Calculated properties

Formula & System & Functional & Remark & Result \\
\hline
H$_3$O⁺-assisted Si–O bond scission by HF in the gallium silicate cluster SiF$_3$-OGa(OH)$_2$(H$_2$O) in water & 1 M pre-complexed etchant, +3 explicit H2O, associative route & B3LYP-D4/C-PCM & this method missed its lab check; the metal has fewer neighbors than in many solids, so may react far more easily than its film; the metal may hold too few waters; forms with a further bridge, which can be much lower, were left out & free energy difference at 25 °C between the two points that fix the ωB97M-V barrier (upper minus lower) 39.9 kJ mol⁻¹ \\
solid Cr(C7H9O2)3 (C7H9O2 has SMILES CC(=O)C1=C([O-])CCC1) & P21/c molecular solid, 4 f.u. in each primitive cell, hypothetical packing borrowed from the analogous aluminum compound & rev-vdW-DF2 & this method missed its lab check on differences between like compounds; this functional's sublimation energies depend on the pseudopotentials & energy of sublimation in the static-lattice approximation 189.3 kJ mol⁻¹; ΔH$_{subl}$ at 298 K (est., static energy less 2RT) 184.4 kJ mol⁻¹; intermolecular cohesive energy (molecules fixed in their crystal conformation) 195.6 kJ mol⁻¹; ΔE$_{relax}$ (isolated molecule, crystal geometry → optimized geometry) -6.3 kJ mol⁻¹ \\
Q³ α-cristobalite SiO$_2$(101) surface (4.9 SiOH nm⁻²) & band of the O-H stretch of hydrogen-bonded OH bonded to Si (one mode per cell) at the reacting site before the step O-Ru(C5H5)* + H2O → O-Ru(OH)* + CpH (earlier: RuCp2 binds at O-H and loses Cp as CpH), slab model with a cell area of 1.6 nm² & rev-vdW-DF2 & not checked against measurements & absolute IR intensity A per cell (E-field perpendicular to the surface) 20 km/mol \\
fluorinated anatase TiO2(101), with 5.2 terminal F and 5.2 bridging F per nm², after replacing 3.4 O per nm² by 2 F each & removal of one surface atom as TiF4(g), 1.16 nm² cell & HSE06//r2SCAN+rVV10 & not checked against measurements; a rebuilt layer, which a real surface needn't reach; an upper bound & removal energy of the most easily removed site found, with surface species providing any ligands 1.16 eV \\
β-Si3N4(0001) with 6.0 OH and 6.0 NH per nm² & band of the bend of OH bonded to Si (2 modes per cell) at the reacting site before the step O-H* + SiMe3(NMe2) → O-SiMe3* + HNMe2, 1.5 nm² cell & r2SCAN+rVV10 & not checked against measurements & absolute IR intensity A per cell (E-field perpendicular to the surface) 52 km/mol \\
cassiterite (SnO$_2$) & Ga–In defect pair (Ga$_\text{Sn}$–In$_\text{Sn}$), charge -1, spin 1/2, about Cs symmetry, nucleus: Sn with 6 O at 2.01 to 2.16 Å, 2.16 Å from the atom with the most spin & DD-PBE0 on HSE06 geometries & the isotropic part lacks core polarization & Fermi contact term of the ¹¹⁹Sn hyperfine interaction 140 MHz; anisotropic ¹¹⁹Sn hyperfine coupling constant b (A∥ = a + 2b) 6.81 MHz \\
bare Ni(111) substrate & ordered monolayer of the phosphonic acid C8H19O3P (R-PO(OH)2 → RPO3* + H2, R = octyl), grafting density 3.21 molecules/nm², 1 per simulation cell & optB88-vdW on rev-vdW-DF2 geometries & this kind of calculation missed its lab check; such changes were mostly too negative; noisy by about 0.05 eV & Φ$_{coated}$ − Φ$_{uncoated}$ -0.93 eV \\
amorphous Ga$_2$O$_3$ & O atom (neighbours Ga at 1.83 Å (which has 5 O), Ga at 1.92 Å (5 O), Ga at 1.96 Å (5 O); 2.17 Å from the defect) at an O vacancy holding one H (charge +1; as H on metal; the missing O was bonded to 3 Ga; nearest metals Ga at 1.6 Å, Ga at 2.8 Å, Ga at 3.0 Å, Ga at 3.1 Å and Ga at 3.3 Å) & r²SCAN & such values missed their lab check; a learned potential made the glass & ¹⁷O C_Q 2.50 MHz; η$_Q$ 0.89 \\